We ran r2SCAN on GdY2PdPt2In3 (Amm2) and found that its main component Vzz of the EFG tensor at Gd is 7.73 ×10²¹ V/m², its Gd quadrupolar asymmetry parameter ηQ is 0.46, its magnitude of CQ(Gd) is 238 MHz, its highest NQR transition frequency for Gd is 123 MHz, its main component Vzz of the EFG tensor at Y is 4.16 ×10²¹ V/m² and its Y quadrupolar asymmetry parameter ηQ is 0.32.
When PtAu₂Sn₃ (#167) is calculated with r2SCAN, the reflectivity at 450 nm is 64 %, the reflectivity at 550 nm is 75 %, the reflectivity at 633 nm is 71 % and the reflectivity at 650 nm is 71 %.
When Sr₃Pd₃Ga₈ (#71) is calculated with r2SCAN, the palladium 4d occupation number per atom is 9.4, the occupied Pd 4d band center relative to the Fermi level is -3.17 eV, the gallium 4s occupation number per atom is 1.2, the occupied Ga 4s band center relative to the Fermi level is -6.36 eV, the gallium 4p occupation number per atom is 2.3 and the occupied Ga 4p band center relative to the Fermi level is -2.81 eV.
We ran r2SCAN on Y₂Ga₂Sn (#65) and found that its hyperbolic spectral bandwidth Δ(ħω) is 0.00 eV and its interband ε2 averaged over 800–2500 nm is 34.